First-principles data

When an O atom (bonded to 2 Ga and 1 Zn; 2.58 Å from the defect) at an O vacancy (charge +2; the missing O was bonded to 2 In and 1 Ga; nearest metals In at 2.2 Å, Ga at 2.3 Å, Zn at 2.8 Å and In at 3.3 Å) in amorphous InGaZnO4 of low density (4.75 g/cm³) is calculated with HSE06 on r²SCAN geometries (remark: such values missed their lab check; a learned potential made the glass; includes a lasting rearrangement of the glass), the ¹⁷O C_Q is 5.56 MHz.